- Cu2HgGeSe2Te2 [Amm2], +2.4% uniaxial strain along [100]: PET-OMAD-S+D3(BJ) (machine-learned potential) energy relative to the unstrained cell 2.255 meV/atom, uniaxial stress, positive in tension 1.245 GPa
- 1T-titanium ditelluride, -2% biaxial strain in the (11-20) plane: r²SCAN+D3(BJ) density of states within about 0.2 eV of the Fermi level 0.416 states/eV per atom, mean Fermi velocity 4.248 10⁵ m/s, energy relative to the unstrained cell 5.016 meV/atom, mean in-plane stress, positive in tension -1.589 GPa
- LaRu2GeSi [I4mm]: SevenNet-0 (machine-learned potential) volume 19 Å³ per atom
- Ta2Ga3 [P-1]: PET-MAD-S 1.6 (machine-learned potential) (remark: without LO-TO splitting) highest zone-center phonon frequency 244 cm⁻¹